DFT results

According to ωB97M-V/SMD//B3LYP-D4 with no outer waters, [Cu(C₁₀H₁₂N₂O₈)(OH)]3- (solvent: water) (distorted octahedral, doublet, ligand bound by 2 amine N and 3 carboxyl O; ligand, in any protonation state: ethylenediaminetetraacetate) has an intrinsic atomic orbital charge on Cu of 1.36 e, an intrinsic atomic orbital charge on the ethylenediaminetetraacetate ligand of -3.56 e, an intrinsic atomic orbital charge on the hydroxide ligand of -0.81 e, an intrinsic atomic orbital charge on the most positive H of 0.358 e and a spin population on Cu of 0.74.